First-principles data

DFT (LDA) run on Co₅Y₂P₂ (No. 123) finished: spin polarisation near the Fermi level = -18.09 %, largest spin moment on one atom = 0.229 μB
revTPSS run on MoV₂O₆ (No. 162), in the Ta₂MoO₆ lattice finished: spin polarisation near the Fermi level = 99.97 %, largest spin moment on one atom = 1.496 μB
BEEF-vdW run on NiCoCl₆ (No. 166) finished: spin polarisation near the Fermi level = 52.00 %, largest spin moment on one atom = 0.832 μB
DFT-r2SCAN run on AlVHf₂ (No. 123) finished: spin polarisation near the Fermi level = -67.83 %, largest spin moment on one atom = 1.792 μB
DFT (LDA) run on Cs2NaVI6 (P-3m1), +1.5% shear strain between [1-100] and [0001] finished: spin polarisation near the Fermi level = 100 %, largest spin moment on one atom = 1.876 μB
DFT-PBEsol run on Zn₃Au₄Ti (No. 139) finished: spin polarisation near the Fermi level = 7.39 %
DFT-PBEsol run on ReNaF₆ (No. 225) finished: spin polarisation near the Fermi level = 100 %, shear modulus (Hill average) = 9.06 GPa, Young's modulus (Hill average) = 24.14 GPa, elastic constant C11 = 59.80 GPa, elastic constant C12 = 5.89 GPa, elastic constant C44 = 3.44 GPa
DFT-PBEsol run on CoRu₄V₅ (No. 123) finished: spin polarisation near the Fermi level = -7.70 %, largest spin moment on one atom = 0.882 μB
DFT-PBEsol run on ScMnFe2C (P4/mmm) finished: spin polarisation near the Fermi level = -43.49 %, largest spin moment on one atom = 1.643 μB
DFT (LDA) run on Pt4CoAl5 (P4/mmm), +1.5% shear strain between [001] and [100] (remark: doubtful: the run may have ended in a false, metastable or unconverged electronic or spin state) finished: spin polarisation near the Fermi level = -5.06 %, largest spin moment on one atom = 0.376 μB
SOGGA11 run on ZnRhBa₂Se₆ (No. 225) finished: spin polarisation near the Fermi level = -6.84 %, largest spin moment on one atom = 0.332 μB
DFT-PBEsol run on PrRbSe₂ (No. 166), under biaxial strain of +1.6% in the (101̄0) plane finished: spin polarisation near the Fermi level = 100 %, largest spin moment on one atom = 1.948 μB, mean in-plane stress, positive in tension = 0.959 GPa